crystal & symmetry & case & functional & remark & result \\
\hline
Y$_{4}$AuZn$_{2}$Al & R-3m & - & r²SCAN & - & EFG V$_{zz}$ (Au) 7.96 ×10²¹ V/m²; η of the EFG at Au 0.00; unsigned quadrupole coupling constant (QCC) of Au 105 MHz; highest ν$_{NQR}$(Au) 52.6 MHz \\
HfS2 & P63/mmc & - & r²SCAN with spin–orbit coupling & The undoped crystal's own electrons and holes change the coefficient by 10 μV/K or more up to 10¹⁸ per cm³ at 900 K, and the second set's often at heavier doping and lower temperature too. Those values hang on the gap, and on giving electrons and holes the same relaxation time. r2SCAN usually makes a gap too narrow. HSE06 gives these bands a gap of 1.82 eV & thermopower S (undoped, T = 600 K) -153 μV K⁻¹ \\
Cs2HgAlBr5 & I4mm & - & r²SCAN+rVV10 & - & unsigned quadrupole coupling constant (QCC) of Hg 13.2 MHz; highest ν$_{NQR}$(Hg) 6.60 MHz \\
Rb6AlS4 & P63mc & - & r²SCAN+rVV10 & - & mean atomic volume 32.8 Å^3/atom \\
MnCoRh$_{4}$Ga$_{2}$ & P4/mmm & - & r²SCAN & - & N_3d(E$_{F}$) of Mn in states/(eV·Mn atom) 0.16; N_3d(E$_{F}$) of Co in states/(eV·Co atom) 0.55; N_4d(E$_{F}$) of Rh in states/(eV·Rh atom) 0.26; N_4s(E$_{F}$) of Ga in states/(eV·Ga atom) 0.017; N_4p(E$_{F}$) of Ga in states/(eV·Ga atom) 0.096 \\
Sc$_{6}$IrGa$_{5}$ & Cmmm & - & r²SCAN & - & EFG V$_{zz}$ (Ir) 4.98 ×10²¹ V/m²; η of the EFG at Ir 0.75; unsigned quadrupole coupling constant (QCC) of Ir 98.2 MHz; highest ν$_{NQR}$(Ir) 53.5 MHz \\
Ti$_{2}$MnIr$_{2}$AuGa$_{2}$ & Pmm2 & - & r²SCAN with spin–orbit coupling & - & Mn orbital moment for magnetization along the a axis 0.022 μB; Mn orbital moment for magnetization along the b axis 0.020 μB \\
Sb(0001) on BaO(001) (rock salt structure) & - & - & r²SCAN+rVV10 & this method failed its lab check & contact angle 74 ° \\
Sc$_{2}$S & Pnma & - & r²SCAN & - & number of electrons per f.u. not assigned to any atom 0.06 \\
Mg$_{3}$Pt$_{2}$Au & P4/mmm & - & r²SCAN & - & EFG V$_{zz}$ (Pt) 12.8 ×10²¹ V/m²; η of the EFG at Pt 0.00; EFG V$_{zz}$ (Au) 9.00 ×10²¹ V/m²; η of the EFG at Au 0.00; unsigned quadrupole coupling constant (QCC) of Au 119 MHz; highest ν$_{NQR}$(Au) 59.5 MHz \\
EuPd3B & Pm-3m & - & r²SCAN+U & - & Curie–Weiss temperature -12 K \\
tetragonal YSi$_{2}$(001) on top of tetragonal TaAs(001) & - & - & r²SCAN+rVV10 & - & interfacial work of separation 1.62 J/m²; work function difference (film minus the substrate) 0.21 eV \\
K5Te3 & I4/m & holes & r²SCAN with spin–orbit coupling & The undoped crystal's own electrons and holes change the coefficient by 10 μV/K or more up to 10¹⁹ per cm³ at 300 K, up to 10²¹ at 600 K and up to 10²¹ at 900 K, and the second set's often at heavier doping and lower temperature too. Those values, of which some even have their sign reversed, hang on the gap, and on giving electrons and holes the same relaxation time. r2SCAN usually makes a gap too narrow. HSE06 gives these bands a gap of 0.74 eV; The holes are so heavy that they may hop rather than move in bands, which the calculation assumes & maximum PF/τ at 600 K 4.6 ×10¹⁰ W/(m K² s) \\
CsRb$_{2}$AuO & P4/mmm & - & r²SCAN+rVV10 & - & EFG V$_{zz}$ (Au) -0.60 ×10²¹ V/m²; η of the EFG at Au 0.00; unsigned quadrupole coupling constant (QCC) of Au 7.87 MHz; highest ν$_{NQR}$(Au) 3.94 MHz \\
MnPtI$_{6}$ & P-31m & - & r²SCAN with spin–orbit coupling & - & Mn orbital moment for magnetization along the c axis 0.037 μB; orbital magnetic moment of manganese with spins along [1 −1 0] 0.026 μB \\
ScCrPd6 & P4/mmm & - & r²SCAN with spin–orbit coupling & - & MAE per unit volume 0.11 MJ/m³; E$_{MCA}$ 0.087 meV per magnetic atom \\